Calculated properties

* monoclinic La3SmFe4O12 in Pm: HSE06, on the structure from r2SCAN+U electronic contribution to the dielectric constant 5.19
* perovskite cadmium hafnate: DFT-r2SCAN mass density 9.06 g/cm^3, signed distance to the hull of all other phases (positive above) 20 meV per atom, cohesive energy of the solid 5.97 eV atom⁻¹
* hexagonal Zr2Se in P63/mmc: r2SCAN+rVV10 total magnetic moment per atom 0.00 Bohr magnetons per atom
* tetragonal CaFeP in P4/nmm: DFT-r2SCAN cell volume per atom 17.8 Å3/atom